Relaxed structures from a DFT study of a Ge vacancy near the interface of SiO2 on Si0.75Ge0.25(110) strained to Si

They can include metastable forms and reference structures, such as a clean host or a free molecule. Learned potentials proposed many of the starting structures, and made any amorphous part.

A periodic cell (Ge23H6O73Si128, net moment 2 μB), relaxed in r2SCAN:
230
Lattice="10.8886 0 0 0 11.5491 0 -0.1192 0.8476 31.2664" pbc="T T T"
Si 1.482 0.316 0.633
Si 7.918 2.148 0.64
Si 1.499 4.087 0.555
Si 7.946 6.071 0.647
Si 2.848 6.029 0.689
Si 1.448 7.892 0.653
Si 2.711 9.873 0.718
Si 6.609 0.204 0.84
Si 2.889 2.192 0.783
Si 6.666 4.122 0.842
Si 8.059 9.928 0.807
Si 6.693 8.028 0.855
Si 10.871 0.283 2.516
Si 9.473 2.182 2.467
Si -0.002 4.101 2.46
Si 9.473 6.006 2.479
Ge -0.007 7.934 2.571
Si 9.513 9.907 2.634
Si 4.012 6.032 2.723
Si 3.969 9.888 2.709
Si 5.333 0.228 2.781
Si 4.033 2.163 2.797
Ge 5.387 4.106 2.818
Ge 5.378 7.98 2.811
Si 8.137 2.168 4.476
Si 1.263 4.134 4.496
Si 8.176 6.019 4.512
Si 1.214 0.244 4.555
Si 6.76 0.263 4.626
Si 2.645 6.022 4.612
Si 1.275 7.919 4.614
Ge 2.622 9.876 4.65
Ge 8.16 9.877 4.621
Ge 2.592 2.172 4.652
Si 6.831 4.103 4.672
Si 6.798 7.921 4.697
Si 10.825 0.21 6.526
Ge 9.442 2.136 6.49
Ge 10.843 4.117 6.5
Si 4.051 6.01 6.521
Si 9.473 6.058 6.482
Si 5.43 0.225 6.571
Ge 4.038 2.171 6.61
Si 5.437 4.108 6.567
Si 5.404 7.938 6.602
Si 10.84 7.949 6.559
Si 4.052 9.867 6.582
Si 9.485 9.855 6.603
Ge 8.096 6.025 8.439
Si 8.101 2.152 8.477
Si 1.298 4.068 8.492
Si 6.749 4.064 8.499
Ge 2.68 6.008 8.491
Si 1.308 7.96 8.492
Si 2.712 9.837 8.526
Si 8.114 9.854 8.525
Ge 1.294 11.762 8.506
Si 6.765 11.777 8.501
Si 2.659 2.173 8.556
Si 6.718 7.964 8.564
Si 9.462 2.145 10.405
Si 10.842 4.051 10.419
Ge 9.501 6.029 10.426
Si -0.015 7.976 10.445
Si 3.992 2.163 10.476
Ge 5.397 4.085 10.464
Si 4.047 6.04 10.453
Si 5.39 7.933 10.526
Si 4.015 9.826 10.495
Si 9.425 9.818 10.483
Si 10.789 11.749 10.481
Ge 5.39 11.777 10.461
Si 8.128 2.15 12.343
Si 1.315 4.082 12.348
Si 2.663 2.157 12.404
Si 6.759 4.051 12.42
Ge 2.665 6.039 12.382
Ge 8.092 6.015 12.422
Si 1.297 7.992 12.412
Si 2.688 9.872 12.442
Si 1.324 11.777 12.369
Si 6.768 11.785 12.418
Ge 8.03 9.764 12.48
Si 6.526 7.821 12.598
Si 4.067 2.122 14.298
Ge 9.545 2.231 14.259
Si 5.424 4.013 14.324
Si 0.05 4.173 14.307
Si 9.537 6.065 14.315
Si 5.42 11.756 14.327
Si -0.016 7.982 14.362
Si 9.47 9.848 14.397
Si 4 9.863 14.426
Ge 0.003 11.773 14.354
Si 5.059 7.75 14.644
Si 3.148 6.288 15.929
Si 1.702 4.314 16.014
Si 6.757 4.089 16.224
Ge 8.082 6.061 16.203
Si 2.812 2.243 16.253
Ge 8.212 2.185 16.257
Ge 1.419 8.008 16.304
Si 8.056 9.883 16.266
Si 6.761 11.822 16.253
Si 1.357 11.933 16.331
Si 6.651 7.993 16.415
Si 2.71 10.02 16.397
Si 0.318 4.303 17.926
Si 9.588 6.004 18.006
Si 9.771 2.4 18.084
Si 4.123 6.04 18.087
Si 9.443 9.989 18.149
Si 4.159 2.224 18.213
Si 5.514 4.141 18.207
Si 10.762 8.012 18.193
Si 5.482 11.821 18.224
Si -0.015 11.853 18.245
Si 5.329 7.983 18.409
Si 4.016 10.011 18.401
O 8.829 2.884 19.348
O 3.042 5.989 19.328
H 3.231 2.227 19.385
O 1.031 4.346 19.434
O 8.741 5.597 19.369
O 6.518 4.16 19.524
O 6.506 11.749 19.518
O 8.589 10.1 19.566
O 0.86 11.608 19.621
O 6.128 7.693 19.838
O 3.14 10.31 19.78
Si 8.088 4.213 19.907
Si 1.947 5.352 20.323
Si 0.323 7.934 20.488
Si 7.487 10.876 20.458
Si 1.774 10.677 20.587
O 1.092 6.571 20.953
O 1.079 9.278 20.998
H 9.88 7.921 21.122
O 6.699 9.749 21.313
Si 6.138 8.233 21.354
O 8.316 4.189 21.482
O 2.611 4.543 21.544
O 8.146 11.915 21.506
O 4.651 8.287 22.01
O 1.958 11.489 21.962
O 6.994 7.248 22.333
O 3.12 2.134 22.54
O 5.004 4 22.528
Si 3.404 3.722 22.665
Si 8.759 4.64 22.947
Si 7.75 0.86 22.995
O 6.655 2.039 22.982
O 9.209 6.203 23.042
Si 2.116 1.021 23.151
O 10.001 3.759 23.456
Si 8.115 7.305 23.518
O 0.754 1.742 23.65
Si 6.117 3.436 23.576
Si 4.459 8.39 23.617
O 8.437 8.897 23.694
O 9.079 1.307 23.769
O 7.399 4.398 23.818
O 7.059 11.201 23.783
O 3.209 9.322 23.99
Si 10.247 2.33 24.181
O 2.962 4.104 24.19
O 4.129 6.909 24.205
O 5.83 8.979 24.268
Si 7.247 9.755 24.43
O 2.733 11.828 24.46
H 0.376 9.3 24.847
O 0.806 10.158 24.846
O 5.343 3.288 25.004
Si 2.409 10.324 24.98
O 7.818 6.872 25.071
Si 3.891 3.824 25.502
Si 3.605 6.721 25.731
O 10.143 2.567 25.789
O 1.999 6.974 25.833
O 7.605 9.973 25.992
O 10.285 7.183 26.127
O 9.073 4.905 26.347
O 3.999 5.249 26.273
Si 8.809 6.5 26.301
H 6.63 0.733 26.518
O 3.231 2.716 26.463
O 2.888 10.066 26.514
O 4.357 7.858 26.587
Si 0.808 7.06 26.921
Si 9.471 3.461 26.96
Si 6.766 10.917 27.026
O 5.327 10.258 27.24
Si 4.068 9.282 27.3
O 8.138 2.813 27.629
O 8.139 7.062 27.656
O 1.378 1.334 27.785
Si 2.655 2.312 27.908
O 0.876 5.793 27.896
O 1.022 8.341 27.87
O 10.485 3.607 28.216
O 7.489 10.922 28.472
O 9.876 12.057 28.57
O 2.191 3.661 28.686
O 9.694 9.456 28.709
O 3.759 1.52 28.794
Si 0.805 4.485 28.819
O 7.396 4.965 28.936
O 3.832 8.878 28.856
Si 7.464 3.365 28.998
Si 7.423 6.564 29.009
Si 0.555 12.149 28.963
O 5.938 2.862 29.089
O 5.911 7.148 29.093
Si 0.371 9.207 29.051
O 1.127 10.639 29.129
Si 8.947 10.838 29.11
Si 4.795 2.075 29.903
Si 4.748 7.985 29.859
O 8.313 2.913 30.317
O 8.308 6.996 30.311
O 0.682 1.353 30.395
O 0.563 4.869 30.371
O 0.49 8.519 30.508
O 3.768 6.97 30.661
O 8.875 10.905 30.72
O 5.501 0.906 30.77
O 3.974 3.041 30.909
O 5.49 8.996 30.878
H 3.543 10.742 30.85
H 5.571 5.017 30.994

A periodic cell (Ge23H6O73Si128, net moment 2 μB), relaxed in r2SCAN:
230
Lattice="10.8886 0 0 0 11.5491 0 -0.1192 0.8476 31.2664" pbc="T T T"
Si 1.477 0.316 0.631
Si 7.914 2.151 0.647
Si 1.495 4.09 0.557
Si 7.946 6.072 0.642
Si 2.845 6.032 0.695
Si 1.444 7.894 0.659
Si 2.708 9.874 0.718
Si 2.883 2.194 0.787
Si 6.664 4.126 0.846
Si 8.057 9.929 0.813
Si 6.61 0.206 0.857
Si 6.693 8.029 0.851
Si 10.872 0.286 2.517
Si 9.475 2.186 2.469
Si -0.001 4.105 2.464
Si 9.474 6.009 2.476
Ge -0.005 7.935 2.579
Si 9.517 9.908 2.634
Si 4.011 6.036 2.731
Si 3.97 9.89 2.708
Si 5.331 0.232 2.791
Si 4.03 2.167 2.801
Ge 5.385 4.11 2.822
Ge 5.379 7.982 2.808
Si 8.141 2.172 4.479
Si 1.267 4.138 4.497
Si 8.18 6.022 4.508
Si 1.218 0.247 4.555
Si 6.765 0.266 4.629
Si 2.649 6.026 4.624
Si 1.279 7.922 4.62
Ge 2.624 9.879 4.65
Ge 8.165 9.88 4.62
Ge 2.594 2.176 4.656
Si 6.835 4.107 4.674
Si 6.802 7.924 4.692
Si 10.83 0.214 6.525
Ge 9.448 2.14 6.492
Ge 10.85 4.122 6.5
Si 4.055 6.014 6.535
Si 9.479 6.06 6.478
Si 5.436 0.226 6.572
Ge 4.048 2.174 6.608
Si 5.443 4.113 6.57
Si 5.409 7.942 6.595
Si 10.847 7.951 6.564
Si 4.056 9.87 6.58
Si 9.492 9.858 6.601
Ge 8.102 6.028 8.434
Si 8.101 2.152 8.476
Si 1.31 4.07 8.487
Si 6.754 4.067 8.502
Ge 2.692 6.012 8.513
Si 1.318 7.963 8.496
Si 2.72 9.842 8.526
Si 8.124 9.856 8.522
Ge 1.305 11.772 8.501
Si 6.771 11.775 8.501
Si 2.672 2.177 8.552
Si 6.725 7.967 8.553
Si 9.451 2.148 10.408
Si 10.837 4.042 10.399
Ge 9.514 6.027 10.413
Si 3.998 2.161 10.477
Ge 5.402 4.085 10.469
Si 4.06 6.043 10.475
Si 5.408 7.94 10.517
Si -0.001 7.975 10.451
Si 4.027 9.828 10.493
Si 9.456 9.828 10.466
Ge 5.404 11.781 10.467
Si 10.801 11.764 10.472
Si 1.294 4.062 12.316
Si 2.665 2.149 12.402
Si 8.13 2.181 12.361
Si 6.747 4.075 12.435
Ge 2.665 6 12.416
Ge 8.114 6.017 12.409
Si 1.305 7.974 12.419
Si 2.694 9.861 12.435
Si 1.331 11.767 12.363
Si 6.787 11.802 12.425
Si 6.615 7.872 12.546
Ge 8.084 9.8 12.455
Si 4.08 2.089 14.295
Ge 9.579 2.252 14.265
Si 5.365 4.038 14.345
Si 0.108 4.195 14.323
Si 9.544 6.052 14.311
Si 5.436 11.742 14.333
Si -0.018 7.97 14.367
Si 4.021 9.846 14.408
Si 9.484 9.856 14.405
Ge 0.016 11.778 14.354
Si 5.186 7.801 14.533
Si 3.756 5.776 14.557
Si 1.897 4.48 15.946
Si 2.824 2.283 16.241
Si 6.754 4.082 16.237
Ge 8.08 6.053 16.195
Ge 8.235 2.204 16.26
Si 8.054 9.883 16.266
Si 6.777 11.829 16.26
Si 1.395 11.931 16.308
Ge 1.324 8.037 16.362
Si 6.651 7.986 16.396
Si 2.724 9.979 16.379
Si 0.428 4.415 17.848
Si 9.884 2.446 18.014
Si 9.596 6.037 17.992
Si 4.151 2.198 18.206
Si 4.107 5.924 18.215
Si 10.696 8.073 18.218
Si 9.413 10.048 18.156
Si 5.466 11.801 18.213
Si 0.023 11.87 18.212
Si 5.558 4.072 18.251
Si 5.274 7.951 18.363
Si 4 9.989 18.387
O 9.013 2.913 19.33
H 3.221 2.198 19.377
O 1.118 4.439 19.363
O 8.768 5.591 19.355
O 6.614 4.032 19.525
O 6.449 11.77 19.538
O 3.211 5.978 19.593
O 8.563 10.171 19.567
O 0.873 11.62 19.604
O 6.066 7.681 19.809
O 3.132 10.294 19.77
Si 8.181 4.18 19.896
Si 1.951 5.374 20.399
Si 0.285 7.962 20.503
Si 7.44 10.898 20.467
Si 1.77 10.684 20.578
O 1.061 6.599 20.956
O 1.058 9.298 21.001
H 9.854 7.952 21.16
Si 6.1 8.221 21.33
O 6.664 9.738 21.288
O 8.399 4.151 21.471
O 8.09 11.932 21.524
O 2.454 4.506 21.654
O 4.622 8.27 22.007
O 1.954 11.495 21.954
O 6.974 7.246 22.308
O 4.93 4.021 22.544
O 3.098 2.122 22.603
Si 3.338 3.715 22.727
Si 8.759 4.644 22.944
Si 7.693 0.878 23.01
O 6.593 2.053 22.983
O 9.193 6.212 23.022
Si 2.077 1.003 23.168
O 9.985 3.778 23.516
Si 8.09 7.307 23.501
O 0.701 1.716 23.642
Si 6.073 3.462 23.565
Si 4.435 8.375 23.615
O 8.402 8.9 23.681
O 9.016 1.339 23.785
O 7.362 4.423 23.761
O 7.013 11.206 23.79
O 3.184 9.304 23.991
Si 10.213 2.327 24.201
O 4.115 6.895 24.214
O 2.925 4.094 24.258
O 5.805 8.969 24.261
Si 7.215 9.755 24.425
O 2.67 11.799 24.479
H 0.352 9.234 24.849
O 0.769 10.097 24.854
O 5.339 3.322 25.015
Si 2.369 10.288 24.988
O 7.811 6.865 25.057
Si 3.889 3.828 25.545
Si 3.6 6.722 25.746
O 10.132 2.542 25.812
O 1.994 6.98 25.845
O 7.575 9.967 25.987
O 10.277 7.165 26.125
O 9.054 4.889 26.343
O 3.992 5.257 26.31
Si 8.797 6.486 26.291
H 6.627 0.737 26.516
O 3.262 2.704 26.507
O 2.856 10.042 26.521
O 4.36 7.864 26.587
Si 0.796 7.048 26.928
Si 9.457 3.45 26.97
Si 6.747 10.92 27.023
O 5.297 10.281 27.235
Si 4.054 9.284 27.303
O 8.122 2.804 27.636
O 8.126 7.049 27.646
O 1.372 1.323 27.79
Si 2.649 2.297 27.935
O 0.874 5.773 27.89
O 0.997 8.322 27.888
O 10.466 3.603 28.229
O 7.473 10.915 28.467
O 9.864 12.05 28.564
O 2.175 3.644 28.707
O 9.674 9.448 28.719
O 3.738 1.498 28.833
Si 0.792 4.476 28.827
O 7.376 4.958 28.936
O 3.825 8.876 28.858
Si 7.447 3.359 29.002
Si 7.413 6.557 29.004
Si 0.541 12.14 28.965
O 5.923 2.849 29.091
O 5.904 7.148 29.091
Si 0.349 9.197 29.063
O 1.11 10.629 29.132
Si 8.93 10.835 29.109
Si 4.789 2.067 29.921
Si 4.745 7.986 29.861
O 8.299 2.911 30.321
O 8.302 6.988 30.303
O 0.667 1.344 30.396
O 0.553 4.875 30.377
O 0.471 8.519 30.524
O 3.769 6.974 30.67
O 8.86 10.915 30.718
O 5.5 0.902 30.788
H 3.538 10.74 30.848
O 3.977 3.045 30.923
O 5.492 9 30.873
H 5.568 5.018 30.998

A periodic cell (Ge23H6O73Si128, charge -1, net moment 1 μB), relaxed in r2SCAN:
230
Lattice="10.8886 0 0 0 11.5491 0 -0.1192 0.8476 31.2664" pbc="T T T"
Si 1.483 4.1 0.566
Si 1.47 0.334 0.657
Si 7.902 2.161 0.663
Si 2.831 6.043 0.721
Si 7.93 6.091 0.655
Si 1.436 7.908 0.662
Si 2.697 9.889 0.743
Si 6.58 0.221 0.843
Si 2.875 2.209 0.8
Si 8.037 9.948 0.817
Si 6.654 4.139 0.861
Si 6.673 8.046 0.865
Si 10.852 0.298 2.536
Si 9.453 2.198 2.494
Si 10.869 4.117 2.474
Si 9.454 6.023 2.493
Ge 10.864 7.951 2.581
Si 9.489 9.923 2.649
Si 3.953 9.905 2.735
Si 5.321 0.244 2.796
Si 4.023 2.182 2.813
Ge 5.378 4.126 2.843
Si 3.994 6.048 2.759
Ge 5.363 7.997 2.826
Si 8.122 2.186 4.51
Si 1.247 4.15 4.515
Si 8.162 6.036 4.533
Si 1.197 0.262 4.579
Si 6.745 0.279 4.647
Si 1.257 7.934 4.634
Ge 8.146 9.892 4.644
Ge 2.58 2.189 4.671
Si 6.815 4.122 4.706
Si 2.632 6.038 4.656
Si 6.779 7.936 4.717
Ge 2.605 9.893 4.676
Ge 9.426 2.157 6.527
Ge 10.835 4.135 6.527
Si 9.459 6.072 6.505
Si 5.416 0.239 6.596
Si 10.81 0.229 6.553
Ge 4.027 2.188 6.635
Si 5.422 4.13 6.606
Si 4.027 6.027 6.585
Si 5.387 7.953 6.627
Si 10.829 7.963 6.585
Si 4.033 9.883 6.614
Si 9.472 9.869 6.628
Ge 1.279 0.241 8.536
Si 6.755 0.24 8.528
Si 8.081 2.173 8.517
Si 1.29 4.089 8.523
Si 6.726 4.086 8.547
Ge 8.086 6.039 8.465
Si 1.292 7.968 8.525
Si 2.65 2.194 8.583
Ge 2.68 6.027 8.587
Si 6.7 7.973 8.589
Si 2.69 9.852 8.559
Si 8.104 9.864 8.553
Si 3.984 2.179 10.508
Si 9.425 2.182 10.459
Ge 5.367 4.118 10.517
Si 10.837 4.065 10.453
Ge 9.492 6.037 10.452
Si -0.011 7.98 10.492
Si 4.008 9.827 10.52
Si 9.445 9.838 10.496
Ge 5.374 11.786 10.486
Si 10.775 11.785 10.513
Si 3.993 6.055 10.605
Si 5.377 7.933 10.552
Si 2.653 2.17 12.435
Si 8.058 2.206 12.395
Si 1.318 4.11 12.364
Ge 8.075 6.032 12.442
Si 1.328 7.935 12.441
Si 1.341 11.771 12.382
Si 6.756 11.807 12.442
Si 6.665 4.116 12.52
Si 2.682 9.849 12.465
Ge 8.061 9.808 12.475
Si 6.581 7.892 12.583
Ge 2.752 6.003 12.698
Si 4.062 2.121 14.337
Ge 9.539 2.204 14.259
Si 0.032 4.14 14.312
Si 9.531 6.044 14.324
Si -0.017 7.954 14.363
Si 4.027 9.844 14.432
Si 9.49 9.845 14.405
Ge 0.017 11.761 14.358
Si 5.407 11.76 14.351
Si 5.3 4.106 14.479
Si 5.196 7.8 14.601
Si 3.737 5.824 15.256
Si 1.716 4.331 15.966
Ge 8.083 6.052 16.211
Ge 8.24 2.142 16.265
Si 2.775 2.221 16.267
Si 6.818 4.037 16.25
Ge 1.364 7.973 16.335
Si 8.094 9.892 16.28
Si 6.764 11.806 16.269
Si 1.365 11.882 16.34
Si 6.699 8.02 16.419
Si 2.715 9.947 16.398
Si 4.192 5.973 17.788
Si 0.326 4.3 17.879
Si 9.587 5.994 18.01
Si 9.79 2.391 18.076
Si 4.159 2.219 18.2
Si 5.57 4.108 18.202
Si 10.726 8.026 18.194
Si 9.444 10.008 18.171
Si 5.463 11.802 18.225
Si 0.005 11.851 18.257
Si 5.31 7.937 18.357
Si 4.013 9.973 18.395
O 2.994 5.853 18.943
O 8.842 2.857 19.347
H 3.259 2.229 19.394
O 0.998 4.317 19.417
O 8.748 5.569 19.378
O 6.468 11.745 19.543
O 6.522 4.127 19.563
O 8.569 10.102 19.575
O 0.893 11.629 19.634
O 6.065 7.64 19.82
O 3.147 10.273 19.793
Si 8.1 4.182 19.91
Si 2.041 5.332 20.135
Si 0.396 7.911 20.45
Si 7.459 10.863 20.458
Si 1.785 10.672 20.587
O 1.317 6.612 20.815
O 1.055 9.293 21.014
H 10.004 7.766 21.169
Si 6.119 8.199 21.324
O 6.682 9.717 21.299
O 2.773 4.562 21.361
O 8.337 4.149 21.49
O 8.132 11.888 21.517
O 4.644 8.27 22.007
O 1.955 11.47 21.984
O 6.99 7.228 22.313
O 3.099 2.158 22.472
O 5.053 3.974 22.49
Si 3.445 3.741 22.561
Si 8.768 4.617 22.949
Si 7.759 0.835 23.006
O 6.661 2.007 23.016
O 9.204 6.182 23.046
Si 2.136 1.04 23.134
O 10.017 3.748 23.468
Si 8.103 7.284 23.503
Si 6.128 3.417 23.573
Si 4.465 8.392 23.608
O 0.769 1.731 23.674
O 8.443 8.874 23.682
O 9.102 1.282 23.763
O 7.414 4.368 23.829
O 7.077 11.176 23.801
O 3.245 9.363 23.979
O 2.974 4.136 24.083
Si 10.255 2.319 24.191
O 4.1 6.923 24.197
H 0.45 9.747 24.154
O 5.841 8.954 24.273
Si 7.26 9.725 24.435
O 2.781 11.858 24.439
O 5.316 3.292 24.983
O 0.863 10.053 24.965
Si 2.455 10.357 24.982
O 7.785 6.86 25.057
Si 3.851 3.837 25.431
Si 3.555 6.727 25.713
O 10.125 2.563 25.798
O 1.953 6.97 25.805
O 7.619 9.944 25.997
O 10.236 7.186 26.134
O 3.948 5.246 26.229
O 9.034 4.903 26.348
Si 8.77 6.5 26.298
O 3.162 2.736 26.389
O 2.931 10.129 26.518
H 6.594 12.238 26.491
O 4.3 7.851 26.591
Si 0.77 7.102 26.897
Si 9.458 3.469 26.965
Si 6.775 10.888 27.026
Si 4.058 9.277 27.315
O 5.363 10.188 27.283
O 8.087 7.069 27.647
O 8.138 2.815 27.654
O 1.371 1.365 27.788
O 1.016 8.385 27.839
Si 2.643 2.355 27.866
O 0.847 5.852 27.905
O 10.485 3.639 28.208
O 7.505 10.952 28.464
O 2.191 3.712 28.634
O 9.883 12.083 28.591
O 3.769 1.579 28.74
O 9.7 9.481 28.725
Si 0.803 4.529 28.804
O 3.801 8.871 28.868
Si 7.469 3.378 29.022
O 7.411 4.977 28.958
Si 7.401 6.577 29.017
Si 0.382 9.232 29.043
Si 0.564 12.176 28.974
O 5.937 2.896 29.112
O 5.879 7.139 29.106
O 1.137 10.665 29.127
Si 8.953 10.862 29.124
Si 4.775 2.107 29.894
Si 4.726 7.988 29.875
O 8.313 2.923 30.342
O 8.283 7.028 30.314
O 0.696 1.376 30.405
O 0.574 4.883 30.366
O 0.513 8.534 30.494
O 3.755 6.981 30.694
O 8.86 10.926 30.732
O 5.47 0.933 30.767
O 3.931 3.056 30.894
O 5.479 9.009 30.876
H 3.528 10.762 30.873
H 5.552 5.023 31.016

A periodic cell (Ge23H6O73Si128), relaxed in r2SCAN:
230
Lattice="10.8886 0 0 0 11.5491 0 -0.1192 0.8476 31.2664" pbc="T T T"
Si 1.491 0.304 0.641
Si 7.93 2.137 0.633
Si 1.5 4.074 0.558
Si 7.959 6.061 0.642
Si 2.852 6.016 0.698
Si 1.458 7.882 0.666
Si 2.722 9.861 0.726
Si 6.62 0.194 0.841
Si 2.896 2.183 0.788
Si 6.681 4.111 0.843
Si 8.065 9.914 0.817
Si 6.702 8.014 0.861
Si -0.002 0.265 2.526
Si 9.487 2.164 2.466
Si 0.011 4.084 2.467
Si 9.488 5.99 2.479
Ge 0.007 7.917 2.587
Si 9.527 9.89 2.641
Si 4.026 6.012 2.731
Si 3.986 9.87 2.715
Si 5.351 0.211 2.787
Si 4.049 2.146 2.8
Ge 5.405 4.088 2.821
Ge 5.393 7.96 2.819
Si 8.158 2.144 4.481
Si 1.284 4.111 4.499
Si 8.2 5.997 4.517
Si 1.235 0.221 4.565
Si 6.781 0.239 4.632
Si 2.665 5.999 4.625
Si 1.295 7.897 4.63
Ge 8.183 9.854 4.634
Ge 2.614 2.149 4.66
Si 6.854 4.081 4.675
Si 6.82 7.897 4.702
Ge 2.643 9.853 4.658
Si 10.853 0.183 6.538
Ge 9.469 2.108 6.494
Ge -0.016 4.089 6.505
Si 4.074 5.983 6.536
Si 9.502 6.03 6.489
Si 5.455 0.192 6.579
Ge 4.069 2.142 6.614
Si 5.463 4.083 6.57
Si -0.018 7.921 6.584
Si 5.429 7.911 6.607
Si 4.074 9.838 6.591
Si 9.514 9.826 6.616
Ge 8.126 5.997 8.445
Si 8.121 2.113 8.476
Si 1.338 4.032 8.491
Si 6.781 4.032 8.497
Ge 2.717 5.979 8.517
Si 1.341 7.927 8.524
Si 2.744 9.806 8.543
Si 8.15 9.818 8.543
Ge 1.33 11.736 8.517
Si 6.794 11.735 8.509
Si 2.704 2.138 8.566
Si 6.746 7.934 8.566
Si 9.475 2.103 10.405
Si -0.034 4.001 10.393
Ge 9.539 5.994 10.427
Si 4.04 2.115 10.492
Ge 5.437 4.048 10.463
Si 4.093 6.002 10.473
Si 0.031 7.935 10.494
Si 5.437 7.905 10.537
Si 4.048 9.788 10.515
Si 9.485 9.782 10.494
Ge 5.446 11.724 10.489
Si 10.825 11.722 10.489
Si 1.31 4.021 12.304
Si 2.687 2.11 12.404
Si 8.149 2.126 12.35
Si 6.793 4.034 12.418
Ge 2.685 5.957 12.397
Ge 8.157 5.99 12.438
Si 1.348 11.731 12.387
Si 1.34 7.93 12.479
Ge 8.165 9.725 12.524
Si 2.716 9.827 12.461
Si 6.839 11.728 12.45
Si 6.642 7.835 12.575
Si 4.102 2.047 14.292
Ge 9.57 2.195 14.261
Si 5.384 4.003 14.294
Si 0.095 4.123 14.293
Si 9.604 6.032 14.345
Si 5.456 11.703 14.335
Si 4.028 9.822 14.444
Ge 0.034 11.736 14.387
Si 3.762 5.702 14.527
Si 0.178 7.856 14.543
Si 9.601 9.748 14.491
Si 5.184 7.764 14.553
Si 1.844 4.355 15.911
Si 2.835 2.222 16.238
Ge 8.206 2.22 16.243
Si 6.733 4.12 16.192
Ge 8.099 6.066 16.203
Si 8.082 9.879 16.285
Si 6.795 11.828 16.258
Si 6.66 7.995 16.41
Si 2.756 9.993 16.442
Si 1.375 11.911 16.362
Ge 1.671 7.837 16.65
Si 0.396 4.408 17.857
Si 9.616 6.082 18.001
Si 9.77 2.503 18.056
Si 5.366 4.311 18.089
Si 3.755 6.317 18.051
Si 4.16 2.301 18.204
Si 9.435 10.049 18.174
Si 5.525 11.924 18.235
Si 10.758 8.089 18.26
Si -0.027 11.923 18.269
Si 5.263 8.082 18.37
Si 4.05 10.143 18.423
O 8.745 3.04 19.241
H 3.229 2.256 19.372
O 6.429 4.431 19.37
O 1.125 4.455 19.358
O 8.768 5.709 19.374
O 3.083 6.17 19.548
O 6.544 11.849 19.532
O 8.576 10.132 19.588
O 0.827 11.643 19.653
Si 7.991 4.358 19.822
O 5.996 7.67 19.809
O 3.142 10.399 19.787
Si 1.911 5.434 20.39
Si 7.463 10.902 20.466
Si 0.252 7.983 20.559
Si 1.765 10.71 20.597
O 0.96 6.58 21.017
O 1.111 9.29 21.001
O 6.618 9.759 21.243
H 9.844 8.052 21.253
Si 6.058 8.24 21.32
O 8.138 4.255 21.41
O 2.518 4.567 21.599
O 8.125 11.895 21.554
O 4.591 8.311 22.016
O 1.934 11.499 21.985
O 6.939 7.27 22.296
O 4.939 4.007 22.528
O 3.064 2.151 22.565
Si 3.34 3.739 22.692
Si 8.661 4.647 22.873
Si 7.69 0.855 23.026
O 6.606 2.044 22.974
O 9.142 6.199 22.99
Si 2.061 1.034 23.169
O 9.89 3.72 23.34
Si 8.068 7.317 23.479
O 0.681 1.75 23.62
Si 6.06 3.44 23.566
Si 4.415 8.401 23.624
O 8.385 8.912 23.655
O 9.003 1.288 23.834
O 7.334 4.413 23.793
O 6.969 11.198 23.792
O 3.18 9.346 24.013
Si 10.176 2.342 24.15
O 2.916 4.115 24.222
O 4.083 6.917 24.206
O 5.794 8.961 24.279
Si 7.203 9.75 24.426
O 2.662 11.85 24.489
H 0.351 9.286 24.911
O 0.77 10.148 24.885
O 5.304 3.287 25.001
O 7.806 6.893 25.044
Si 2.371 10.338 25.008
Si 3.863 3.83 25.52
Si 3.577 6.725 25.737
O 10.129 2.631 25.75
O 1.97 6.965 25.837
O 7.591 9.965 25.981
O 10.265 7.205 26.137
O 9.046 4.932 26.342
O 3.985 5.257 26.284
Si 8.784 6.525 26.286
H 6.64 0.728 26.535
O 3.215 2.719 26.483
O 2.87 10.084 26.537
O 4.324 7.865 26.592
Si 9.454 3.487 26.944
Si 0.786 7.063 26.932
Si 6.763 10.905 27.028
O 5.317 10.258 27.234
Si 4.052 9.29 27.309
O 8.13 2.821 27.613
O 8.104 7.077 27.64
O 1.364 1.333 27.802
Si 2.64 2.312 27.927
O 0.852 5.8 27.911
O 1.025 8.341 27.879
O 10.469 3.615 28.203
O 7.487 10.89 28.473
O 9.867 12.044 28.579
O 2.172 3.662 28.7
O 9.697 9.44 28.719
O 3.748 1.52 28.808
Si 0.785 4.486 28.826
O 7.394 4.965 28.929
O 3.832 8.886 28.868
Si 7.461 3.364 28.989
Si 7.412 6.564 29.001
Si 0.544 12.143 28.978
O 5.936 2.856 29.084
O 5.899 7.141 29.095
Si 0.373 9.2 29.066
O 1.123 10.635 29.145
Si 8.943 10.819 29.116
Si 4.798 2.072 29.907
Si 4.745 7.983 29.866
O 8.313 2.907 30.305
O 8.304 6.993 30.3
O 0.671 1.343 30.412
O 0.547 4.859 30.382
O 0.496 8.51 30.521
O 3.766 6.966 30.666
O 8.875 10.888 30.726
O 5.508 0.902 30.771
O 3.983 3.04 30.916
O 5.496 8.986 30.887
H 3.553 10.729 30.856
H 5.582 5.007 30.997
